Formula & Symmetry & Theory & c$_{V}$(298 K) [J/(g K)] \\
\hline
SmNaS$_{2}$ & R$\bar{3}$m, #166 & r2SCAN & 0.394 \\
nickel selenite & Pnma, #62 & r2SCAN+U & 0.513 \\
CaFr$_{2}$H$_{4}$ & I4/mmm, #139 & r2SCAN & 0.246 \\
NiMgP$_{2}$O$_{7}$ & C2, #5 & r2SCAN+U & 0.691 \\